First-principles data

[HSE06 hybrid DFT] Ti3Te, (111) film, about 7 Å thick, with Sn for the outermost Ti: D(E) averaged from about 0.2 eV below to about 0.2 eV above EF = 0.645 states/eV per atom
[r2SCAN meta-GGA] NdRh2B2C (space group I4/mmm, #139): D(E) averaged from about 0.2 eV below to about 0.2 eV above EF = 1.079 states/eV per atom, spin polarization around the Fermi energy = 67.27 %, maximum local spin moment = 2.847 μB
[optB86b-vdW] Nb4Mo (space group I4/m, #87): D(E) averaged from about 0.2 eV below to about 0.2 eV above EF = 1.159 states/eV per atom
[HSE06 hybrid DFT] Pt2NiCu9 (space group P-3m1, #164), (0001) facet, 6.3 Å thick film: D(E) averaged from about 0.2 eV below to about 0.2 eV above EF = 0.201 states/eV per atom
[SOGGA] La5AgZn4, thin film exposing the (110) face, about 8 Å thick, with copper in place of the outermost silver: D(E) averaged from about 0.2 eV below to about 0.2 eV above EF = 0.968 states/eV per atom
[r²SCAN+SOC] Ca2Pd6Ge3 (space group P-62m, #189), (10-10) facet, 12.6 Å thick film: D(E) averaged from about 0.2 eV below to about 0.2 eV above EF = 0.435 states/eV per atom
[HSE12s] LaPt3Sb (space group I4mm, #107), (100) facet, 12.5 Å thick film: D(E) averaged from about 0.2 eV below to about 0.2 eV above EF = 0.411 states/eV per atom
[r2SCAN meta-GGA] TiCu3Al2 (space group P63/mmc, #194), (10-10) facet, 7.1 Å thick film: D(E) averaged from about 0.2 eV below to about 0.2 eV above EF = 0.623 states/eV per atom